Sc3HfGeSi7 (Pmm2) by DFT-r2SCAN (remark: metallic, and in good metals electrons carry most of the heat) → B/G 1.26, longitudinal elastic wave velocity (v_l) 6.57 km/s, shear sound velocity 4.08 km/s, average speed of sound 4.50 km/s, Debye temperature θ_D 523 K, minimum lattice contribution to the thermal conductivity 1.3 W m⁻¹ K⁻¹
Ca3 O12 Te2 Zn3 (Ia3̄d) by DFT-r2SCAN → B/G 1.94, longitudinal elastic wave velocity (v_l) 6.31 km/s, shear sound velocity 3.49 km/s, average speed of sound 3.89 km/s, Debye temperature θ_D 500 K, minimum lattice contribution to the thermal conductivity 1.4 W m⁻¹ K⁻¹
Al1 Co5 Sc4 (P4/mmm) by DFT-r2SCAN (remark: metallic, and in good metals electrons carry most of the heat) → B/G 1.51, longitudinal elastic wave velocity (v_l) 5.97 km/s, shear sound velocity 3.54 km/s, average speed of sound 3.92 km/s, Debye temperature θ_D 477 K, minimum lattice contribution to the thermal conductivity 1.2 W m⁻¹ K⁻¹
Al2 Ge4 Sr3 (C2/m) by DFT-r2SCAN (remark: metallic, and in good metals electrons carry most of the heat) → B/G 1.39, longitudinal elastic wave velocity (v_l) 4.70 km/s, shear sound velocity 2.85 km/s, average speed of sound 3.15 km/s, Debye temperature θ_D 323 K, minimum lattice contribution to the thermal conductivity 0.68 W m⁻¹ K⁻¹
Ba2 In1 Sc1 Te5 (Cmc2₁) by r2SCAN+rVV10 → B/G 1.82, longitudinal elastic wave velocity (v_l) 3.21 km/s, shear sound velocity 1.81 km/s, average speed of sound 2.01 km/s, Debye temperature θ_D 183 K, minimum lattice contribution to the thermal conductivity 0.35 W m⁻¹ K⁻¹
In2S3 (I41md) by r2SCAN+rVV10 → B/G 1.82, longitudinal elastic wave velocity (v_l) 3.20 km/s, shear sound velocity 1.80 km/s, average speed of sound 2.01 km/s, Debye temperature θ_D 192 K, minimum lattice contribution to the thermal conductivity 0.39 W m⁻¹ K⁻¹
CaNi4P3 (P4/mmm) by DFT-r2SCAN (remark: metallic, and in good metals electrons carry most of the heat) → B/G 1.94, longitudinal elastic wave velocity (v_l) 6.50 km/s, shear sound velocity 3.59 km/s, average speed of sound 4.01 km/s, Debye temperature θ_D 505 K, minimum lattice contribution to the thermal conductivity 1.4 W m⁻¹ K⁻¹
C₇H₇CuINO₂ (P2₁/c) by r2SCAN+rVV10 → B/G 2.10, longitudinal elastic wave velocity (v_l) 3.13 km/s, shear sound velocity 1.69 km/s, average speed of sound 1.88 km/s, Debye temperature θ_D 251 K, minimum lattice contribution to the thermal conductivity 0.72 W m⁻¹ K⁻¹
Hf3ZrZn8 (P3m1) by DFT-r2SCAN (remark: metallic, and in good metals electrons carry most of the heat) → B/G 1.61, longitudinal elastic wave velocity (v_l) 4.73 km/s, shear sound velocity 2.76 km/s, average speed of sound 3.06 km/s, Debye temperature θ_D 360 K, minimum lattice contribution to the thermal conductivity 0.89 W m⁻¹ K⁻¹
La2Cu2O5 (P42/m) by DFT-r2SCAN → B/G 2.62, longitudinal elastic wave velocity (v_l) 5.66 km/s, shear sound velocity 2.85 km/s, average speed of sound 3.19 km/s, Debye temperature θ_D 398 K, minimum lattice contribution to the thermal conductivity 1.1 W m⁻¹ K⁻¹
Fe8 Nb3 Ti1 (R3m) by DFT-r2SCAN (remark: metallic, and in good metals electrons carry most of the heat) → B/G 1.75, longitudinal elastic wave velocity (v_l) 6.05 km/s, shear sound velocity 3.45 km/s, average speed of sound 3.83 km/s, Debye temperature θ_D 478 K, minimum lattice contribution to the thermal conductivity 1.3 W m⁻¹ K⁻¹
C₁₄H₂₈N₄O₁₈S₂V₂ (P1̄) by r2SCAN+rVV10 → B/G 2.26, longitudinal elastic wave velocity (v_l) 4.39 km/s, shear sound velocity 2.32 km/s, average speed of sound 2.59 km/s, Debye temperature θ_D 375 K, minimum lattice contribution to the thermal conductivity 1.2 W m⁻¹ K⁻¹